- LiCu3S8 in C2/m, monoclinic: DFT-r2SCAN density 3.78 g/cm³, energy above competing phases 27 meV/atom, cohesive energy 3.38 eV/atom, states at Fermi level 0.45 per eV per atom
- Li3(N3)Br2 in C2/m, monoclinic: DFT-r2SCAN formation energy -0.93 eV/atom